DFT results

compound  space group  case  functional  result
Li4Fe3O8  #212  -  r2SCAN+U  site magnetic moment (max.) 3.33 μ_B; saturation magnetization 0.00 T; FM stabilisation energy against the most favourable competing order -10 meV per magnetic atom
TiCuGaGe  #129  -  r2SCAN+rVV10  net magnetic moment μ 0.00 Bohr magnetons per atom
Ta4VSi3  #140  spin-unpolarized  DFT (PBE)  volume per atom 15.4 A^3/atom
Fe2SiP  #31  spin-unpolarized  r2SCAN meta-GGA  volume per atom 11.1 A^3/atom
Be5W2N6  P3m1  -  DFT (PBE)  theoretical density 7.77 g/cm³; E_coh 6.02 eV atom⁻¹
Rb2SeF6  #225  -  HSE06 hybrid DFT  calculated direct band gap 5.76 eV
NaClO2  #15  -  HSE06, on r2SCAN's cells  dE_g/dP (HSE06) -51.4 meV per GPa; band-gap deformation potential ∂Eg/∂ln V calculated with HSE06 1.27 eV
Cu2GaAlTe4  I-4  -  r2SCAN meta-GGA  formation energy -0.38 eV atom⁻¹
CsTl2GaF6  P21/m  -  HSE06 hybrid DFT  formation energy -2.47 eV atom⁻¹
K2MgB3P5  P21  -  r2SCAN+rVV10  theoretical density 2.40 g/cm³; E_coh 4.16 eV atom⁻¹
MnSiF6  #149  -  r2SCAN+U  energy relative to the most stable decomposition products 13 meV per atom
Cs3AcI6  #148  -  DFT (PBE)  net magnetic moment μ 0.00 Bohr magnetons per atom
CdThBr6  #148  -  r2SCAN+D4  calculated bandgap energy 3.51 eV
K2PtTe2  #71  -  DFT (PBE)  net magnetic moment μ 0.00 Bohr magnetons per atom
Li3CrH2O2  #139  -  r2SCAN meta-GGA  volume per atom 7.8 A^3/atom
KAgTe  #194  -  DFT (PBE)  volume per atom 33.1 A^3/atom